Simulation summary

1. the gas-phase reaction SiMe3(tBu) → SiHMe3 + Me2C=CH2: ωB97M(2)//PBE0-D3(BJ) (remark: not checked against measurements) enthalpy of activation, ΔH‡, at T = 298 K for one step 384.1 kJ mol⁻¹
2. gas-phase reaction Al(OtBu)3 + NH3 → Al(NH2)(OtBu)2 + tBuOH: ωB97M-V//PBE0-D3(BJ) (remark: not checked against measurements; the saddle lies below the separated products; the reactants first form a complex; the barrier from the reactants' complex may be much higher) ΔH‡ (298 K), one step, relative to separated reactants -34.5 kJ mol⁻¹, GTS − ΣG(separated reactants) at 298 K and 1 bar, one step 11 kJ mol⁻¹, GTS − ΣG(separated reactants) at 500 K and 1 bar, one step 42 kJ mol⁻¹, GTS − ΣG(separated reactants) at 700 K and 1 bar, one step 72 kJ mol⁻¹
3. the gas-phase protolysis RhCl(CO)2 + (CH3)2NNH2 → Rh(CH3N(CH3)NH)(CO)2 + HCl: CCSD(T)//ωB97X-D3(BJ) (remark: the same calculation in ωB97M-V missed its lab check on activation energies; the saddle lies below the separated products; its basis overbinds saddles with such heavy atoms, so the barrier is probably too low) singlet TS enthalpy relative to isolated reactants (T = 298 K) -58.5 kJ mol⁻¹
4. gas-phase reaction GeCl3(NHiPr) → GeHCl3 + HN=CMe2: ωB97M(2)//PBE0-D3(BJ) (remark: not checked against measurements) enthalpy of activation, ΔH‡, at T = 298 K for one step 270.4 kJ mol⁻¹
5. the gas-phase reaction GeH3(NH2) → GeH2 + NH3: ωB97M(2)//PBE0-D3(BJ) (remark: not checked against measurements) enthalpy of activation, ΔH‡, at T = 298 K for one step 244.9 kJ mol⁻¹
6. MoF6 + CH3 → MoF5 + CH3F (abstraction, gas phase): PBE0-D3(BJ)//ωB97X-D3(BJ) (remark: the same calculation in ωB97M-V missed its lab check on activation energies) enthalpic barrier at 298 K from infinitely separated reactants along the doublet reaction path 3.6 kJ mol⁻¹
7. gas-phase reaction AlMe2(iPr) → AlHMe2 + propene: PBE0-D3(BJ) (remark: the same calculation in ωB97M-V missed its lab check) enthalpy of activation, ΔH‡, at T = 298 K for one step 116.2 kJ mol⁻¹, Δ‡S (one step, 298 K, 1 bar) -27 J/(mol K)
8. gas-phase reaction AlH2(CH2CHCH2) → AlH + CH3CHCH2: RPBE//PBE0-D3(BJ) (remark: the same calculation in ωB97M-V missed its lab check on main-group barriers; the saddle lies below the separated products) ΔH‡ at 298 K for one step 102.6 kJ mol⁻¹
9. gas-phase reaction HfCp2Cl2 + Si(OH)2(OSiH3)2 → Hf(OSi(OH)(OSiH3)2)CpCl2 + CpH, second reactant: a molecular model of a geminal silanol; surface modeled: silica: r2SCAN-D4//ωB97X-D3(BJ) (remark: not checked against measurements) singlet TS enthalpy relative to isolated reactants (T = 298 K) 21.7 kJ mol⁻¹
10. gas-phase conversion of SiH3N(CH3)2 to SiH3Cl via protonolysis by HCl with release of HN(CH3)2: PBE0-D3(BJ)//ωB97X-D3(BJ) (remark: the same calculation in ωB97M-V missed its lab check on activation energies) singlet TS enthalpy relative to isolated reactants (T = 298 K) -32.0 kJ mol⁻¹
11. gas-phase reaction BH2Br → BBr + H2: r2SCAN-D4//PBE0-D3(BJ) (remark: the same calculation in ωB97M-V missed its lab check on main-group barriers; the program warned about an electronic state) ΔH‡ at 298 K for one step 361.2 kJ mol⁻¹
12. gas-phase ligand exchange Rh(acac)3 + AlH3 → RhH(acac)2 + AlH2(acac), acac: acetylacetonate: PBE0-D3(BJ)//ωB97X-D3(BJ) (remark: not checked against measurements) singlet TS enthalpy relative to isolated reactants (T = 298 K) 33.6 kJ mol⁻¹